DFT results

1. amorphous HfO₂ with 6.7×10¹⁴ OH/cm², reaction O-H* + InMe3 → O-InMe2* + CH4 (InMe3 = trimethylindium) at a full inhibitor layer of (dimethylamino)trimethylsilane (bound by SiMe3(NMe2) + H* → SiC3H9* + C2H7N; 2.5 per nm²), 1.19 nm² cell: optB88-vdW//r2SCAN+rVV10 (remark: not checked against measurements; one patch of a glass that a learned potential made) transition-state energy referenced to the reactants at infinite separation -0.16 eV, transition-state energy relative to the adsorbed state 0.49 eV, shift of the transition-state energy by the inhibitor, inhibited less uninhibited surface, each at its best site 0.58 eV, reaction energy from the separated reactants to the adsorbed products -1.10 eV, ΔE, separated reactants → separated products -1.81 eV
2. clean Co(0001), reaction Ru(EtCp)(dmpd) → Ru(EtCp)* + dmpd* (Ru(EtCp)(dmpd) = (2,4-dimethylpentadienyl)(ethylcyclopentadienyl)ruthenium), 0.84 nm² cell, gas at 10 Pa: transition-state theory on optB88-vdW//r2SCAN+rVV10 (remark: r2SCAN+rVV10 missed its lab check on sticking probabilities; a lower, reacted state exists; crowded by its periodic images; with estimated vibrations) log10 of the surface reaction rate constant relative to the adsorbed state, k in s⁻¹, T = 250 °C 7.5
3. clean Cu(111), reaction Ru(tmm)(CO)3 → Ru(CO)3* + tmm* (Ru(tmm)(CO)3 = tricarbonyl(trimethylenemethane)ruthenium) at a full inhibitor layer of butanoic acid (bound by nPrCOOH → C4H7O2* + ½ H2; 6.1 per nm²), less one molecule per cell,, 1.48 nm² cell, gas at 10 Pa: transition-state theory on r2SCAN+rVV10 (remark: not checked against measurements; an unconfirmed saddle; the inhibitors move aside, over an unknown barrier; the product can fall back, so it assumes a further step that takes 1 s; with estimated vibrations) log10(r_net / s⁻¹) per site at 150 °C, competing reactions neglected -23.1, log10(r_net / s⁻¹) per site at 250 °C, competing reactions neglected -21.2, log10(r_net / s⁻¹) per site at 350 °C, competing reactions neglected -19.9
4. amorphous SiO2 with 4.1 F per nm², reaction F* + MoOCl4 → MoOFCl4* (bound by one of its O in the place of that F), 1.45 nm² cell: ωB97M-V//r2SCAN+rVV10 (remark: r2SCAN+rVV10 missed its lab check on barriers; one patch of a glass that a learned potential made; the slab has a lower form) transition-state energy relative to the adsorbed state 1.74 eV, transition-state energy referenced to the reactants at infinite separation 0.97 eV